Computed values

Vanadium incorporated on the lanthanum sublattice in A-type La2O3 (charge +1, spin 1/2, about Cs symmetry, nucleus: O with 1 V at 1.83 Å and 3 La at 2.41 Å, 1.83 Å from the atom with the most spin) was studied in DD-PBE0 on HSE06 geometries, where its isotropic ¹⁷O HFCC equals 0.05 MHz, its anisotropic ¹⁷O hyperfine coupling constant b (A∥ = a + 2b) equals -9.09 MHz, its ¹⁷O NQCC equals -2.61 MHz and its N↑ − N↓ in the atom's Voronoi cell equals 0.035 electrons. B on Si's site next to B on Si's site in Si2N2O (space group Cmc21) (charge -1, spin 1/2, about C1 symmetry, nucleus: O with 1 B at 1.46 Å and 1 Si at 1.61 Å, 2.47 Å from the atom with the most spin) was studied in r²SCAN on HSE06 geometries (remark: in a test radical the isotropic part was over 25% off the all-electron value), where its isotropic ¹⁷O HFCC equals -22.4 MHz and its anisotropic ¹⁷O hyperfine coupling constant b (A∥ = a + 2b) equals -6.08 MHz.